Computed values

We ran B2GP-PLYP-D3(BJ)//ωB97X-D3(BJ) on the gas-phase ion-pair formation e⁻ + dmp → CH2NMe2⁻ + C2H4⁺ + e⁻ (parent molecule: 3-dimethylaminopropyl radical) (remark: not checked against measurements) and found that its reaction threshold energy from thermochemistry at 0 K is 11.22 eV.